First-principles data

yttrium lutetium aluminum oxide (Y2LuAlO6) [R-3], (10-10)-plane biaxial strain: +2%, cell clamped out of plane
functional: SevenNet-l3i5+D3(BJ) (machine-learned potential)
E(ε) − E(0): 9.279 meV per atom
mean in-plane stress (negative in compression): 5.908 GPa

intermetallic TiPtAl [P63/mmc], uniaxially strained by +2.4% along [11-20]
functional: EAM (force field)
E(ε) − E(0): 3.025 meV per atom
uniaxial stress σ (positive in tension): 2.557 GPa

calcium aluminum oxide (Ca3AlO) [Pm-3m], uniaxially strained by -1% along [110]
functional: DFT (r2SCAN)
remark: doubtful: the k-mesh, or the interpolation on it, may be too coarse
E(ε) − E(0): 0.680 meV per atom
uniaxial stress σ (positive in tension): -0.977 GPa

LiLa2NbO6 [P21/c], +3% shear strain between [001] and [010]
functional: r2SCAN+rVV10
E(ε) − E(0): 2.460 meV per atom
shear stress τ: 2.066 GPa

GaAl3As2PSb [Pm], -1% biaxial strain in the (001) plane
functional: PET-OMAD-S (machine-learned potential)
E(ε) − E(0): 1.999 meV per atom
mean in-plane stress (negative in compression): -1.377 GPa

hafnium zirconium sulfide (Hf2ZrS6) [Cm], uniaxially strained by +2% along [100]
functional: r2SCAN+D3(BJ)-ATM+SOC
E(ε) − E(0): 2.794 meV per atom
uniaxial stress σ (positive in tension): 2.033 GPa

strontium scandium oxide (Sr3Sc2O6) [I4/mmm], (001) plane strained biaxially by +2.4%
functional: SevenNet-l3i5 (machine-learned potential)
E(ε) − E(0): 10.87 meV per atom
mean in-plane stress (negative in compression): 4.576 GPa

AlB4N5 [R3m], (0001) plane strained biaxially by +1%
functional: GFN1-xTB (tight binding)
E(ε) − E(0): 2.962 meV per atom
mean in-plane stress (negative in compression): 6.712 GPa